Q: What does r2SCAN meta-GGA give for Li5TaO5 (space group C2/m, no. 12) (for T = 300 K)?
A: The median group velocity v_g of the heat carriers in the direction of maximum thermal conductivity is 3.5 km/s and the median lifetime of phonons carrying heat along the best-conducting direction is 3.6 ps.

Task: estimate the r2SCAN+rVV10 result for Ba4Bi2O (space group I4mm, no. 107) (for T = 300 K).
Answer: median speed of the phonons responsible for heat conduction along the hardest heat-flow direction 1.1 km/s and median heat-carrier lifetime in the least thermally conductive direction 20 ps

Q: What does r2SCAN meta-GGA give for BaPdO2 (space group Cmcm, no. 63) (for T = 300 K)?
A: The median speed of the phonons responsible for heat conduction along the hardest heat-flow direction is 1.3 km/s and the median heat-carrier lifetime in the least thermally conductive direction is 14 ps.

Q: What does r2SCAN meta-GGA give for Hf5Si3 (space group P63/mcm) (at 300 K)?
A: The median speed of the phonons responsible for heat conduction along the hardest heat-flow direction is 1.9 km/s and the median heat-carrier lifetime in the least thermally conductive direction is 62 ps.

Q: What does r2SCAN+rVV10 give for NiPtS4 (space group P2/m) (at 600 K)?
A: The median group velocity v_g of the heat carriers in the direction of maximum thermal conductivity is 2.9 km/s and the median lifetime of phonons carrying heat along the best-conducting direction is 20 ps.

Task: estimate the r2SCAN+rVV10 result for Pt(SO4)2 (space group C2/m) (at 300 K).
Answer: median group velocity v_g of the heat carriers in the direction of maximum thermal conductivity 2.7 km/s and median lifetime of phonons carrying heat along the best-conducting direction 6.3 ps

Task: estimate the r2SCAN meta-GGA result for BiScO4 (space group Cmmm, no. 65) (for T = 600 K).
Answer: median speed of the phonons responsible for heat conduction along the hardest heat-flow direction 2.3 km/s and median heat-carrier lifetime in the least thermally conductive direction 7.2 ps

Q: What does r2SCAN meta-GGA give for GaRhS3 (space group Pnma) (at 600 K)?
A: The median group velocity v_g of the heat carriers in the direction of maximum thermal conductivity is 2.2 km/s and the median lifetime of phonons carrying heat along the best-conducting direction is 14 ps.

Task: estimate the r2SCAN meta-GGA result for Ca3AlP3 (space group Pnma, no. 62) (for T = 600 K).
Answer: median group velocity v_g of the heat carriers in the direction of maximum thermal conductivity 2.1 km/s and median lifetime of phonons carrying heat along the best-conducting direction 2.0 ps

Q: What does r2SCAN+rVV10 give for CsTmCoS3 (space group Cmcm, no. 63) (for T = 600 K)?
A: The median group velocity v_g of the heat carriers in the direction of maximum thermal conductivity is 1.4 km/s and the median lifetime of phonons carrying heat along the best-conducting direction is 4.6 ps.

Task: estimate the r2SCAN meta-GGA result for Cs2ThF6 (space group Immm, no. 71) (for T = 300 K).
Answer: median speed of the phonons responsible for heat conduction along the hardest heat-flow direction 1.1 km/s and median heat-carrier lifetime in the least thermally conductive direction 8.4 ps

Task: estimate the r2SCAN meta-GGA result for ZnAu2O4 (space group I41/amd) (at 300 K).
Answer: median speed of the phonons responsible for heat conduction along the hardest heat-flow direction 1.1 km/s and median heat-carrier lifetime in the least thermally conductive direction 25 ps

Task: estimate the r2SCAN+rVV10 result for IrSbS4 (space group C2/m, no. 12) (for T = 600 K).
Answer: median group velocity v_g of the heat carriers in the direction of maximum thermal conductivity 2.6 km/s and median lifetime of phonons carrying heat along the best-conducting direction 12 ps

Q: What does r2SCAN+rVV10 give for ordered Zr0.75Ti0.25S2 (space group R-3m, no. 166) (for T = 300 K)?
A: The median speed of the phonons responsible for heat conduction along the hardest heat-flow direction is 2.1 km/s and the median heat-carrier lifetime in the least thermally conductive direction is 30 ps.

Task: estimate the r2SCAN+U result for β-nickel(II) oxalate (for T = 300 K).
Answer: median speed of the phonons responsible for heat conduction along the hardest heat-flow direction 2.5 km/s and median heat-carrier lifetime in the least thermally conductive direction 7.5 ps

Task: estimate the r2SCAN meta-GGA result for BiSc3S6 (space group P21/m, no. 11) (for T = 300 K).
Answer: median speed of the phonons responsible for heat conduction along the hardest heat-flow direction 1.3 km/s and median heat-carrier lifetime in the least thermally conductive direction 8.6 ps